Computed values

Crystal & System & Functional & Remark & Outward relaxation of the Ga atom [Å] \\
\hline
bare β-Ga2O3(010) & top Ga atom (originally bonded to 3 O) carrying 1 tfac (the surface has 1 H on its O atoms; tfac = trifluoroacetylacetonate), 1.37 nm² cell & r²SCAN+rVV10 & a state may be metastable; the surface is metastable, as it has a lower form & 0.38 \\